Computed values

With r2SCAN meta-GGA, we obtain for RuLaGeSi2 [I4mm] a N(E) within ~0.4 eV of E_F of 0.357 states/eV per atom.